DFT results

Q: What does PBEsol+SOC give for La$_2$FeO$_4$ (#139)?
A: The density of states within about 0.2 eV of the Fermi level is 0.325 states/eV per atom, the largest spin moment on one atom is 2.568 μB and the largest orbital moment on one atom, in size is 0.037 μB.

Task: estimate the r2SCAN result for NiAs-type nickel monosulfide.
Answer: density of states within about 0.2 eV of the Fermi level 0.642 states/eV per atom

Task: estimate the r²SCAN+D3(BJ)-ATM result for TaPd5Si (P4/mmm).
Answer: density of states within about 0.2 eV of the Fermi level 0.681 states/eV per atom

Q: What does LDA give for MnNiSn$_4$ (#123) (remark: not the ground state)?
A: The density of states within about 0.2 eV of the Fermi level is 0.535 states/eV per atom, the spin polarisation near the Fermi level is -2.92 % and the largest spin moment on one atom is 3.103 μB.

Task: estimate the HSE06 result for La$_6$GePb$_2$ (#38) (using the La$_6$GeSb$_2$ cell parameters).
Answer: density of states within about 0.2 eV of the Fermi level 0.644 states/eV per atom

Task: estimate the rev-vdW-DF2 result for V3S2Se4 (P3m1) (on the lattice of Mo3S2Se4).
Answer: density of states within about 0.2 eV of the Fermi level 0.494 states/eV per atom and largest spin moment on one atom 0.795 μB

Task: estimate the HSE12 result for 1T-PdSe2 (P-3m1).
Answer: density of states within about 0.2 eV of the Fermi level 0.275 states/eV per atom and mean Fermi velocity 5.743 10⁵ m/s

Task: estimate the BEEF-vdW result for Cu$_4$AgSn (#12).
Answer: density of states within about 0.2 eV of the Fermi level 0.281 states/eV per atom

Q: What does PBEsol give for Co2Se3 (P21/m) (+1% uniaxial strain along [001])?
A: The density of states within about 0.2 eV of the Fermi level is 0.683 states/eV per atom, the energy relative to the unstrained cell is 0.421 meV/atom and the uniaxial stress, positive in tension is 0.840 GPa.

Task: estimate the LDA result for 4H-elemental silver (#194) (uniaxial [0001] strain of -1%).
Answer: density of states within about 0.2 eV of the Fermi level 0.278 states/eV per atom and mean Fermi velocity 13.53 10⁵ m/s

Q: What does PBEsol give for ZrPo (P63/mmc) (remark: doubtful: the average over energy may be far from the value at the Fermi level itself, and can even change the other way)?
A: The density of states within about 0.2 eV of the Fermi level is 0.484 states/eV per atom.

Q: What does r2SCAN give for ZrTi2MoZn2 (Cmmm) (-1.5% uniaxial strain along [001])?
A: The density of states within about 0.2 eV of the Fermi level is 0.848 states/eV per atom, the energy relative to the unstrained cell is 1.157 meV/atom and the uniaxial stress, positive in tension is -1.538 GPa.

Task: estimate the LAK result for Zn6Sn (R-3m) (on the lattice of Ag6Sn).
Answer: density of states within about 0.2 eV of the Fermi level 0.346 states/eV per atom

Task: estimate the PBEsol result for Co$_2$RuNi$_2$Al$_5$ (#99) (uniaxial [001] strain of -1.5%).
Answer: density of states within about 0.2 eV of the Fermi level 0.431 states/eV per atom, spin polarisation near the Fermi level 1.22 %, largest spin moment on one atom 0.287 μB, energy relative to the unstrained cell 2.147 meV/atom and uniaxial stress, positive in tension -4.027 GPa

Q: What does PBEsol give for Mg$_3$Y$_2$Co$_2$ (#65)?
A: The density of states within about 0.2 eV of the Fermi level is 0.739 states/eV per atom.

Task: estimate the rev-vdW-DF2 result for In$_3$BN$_3$Sb (#156).
Answer: density of states within about 0.2 eV of the Fermi level 0.179 states/eV per atom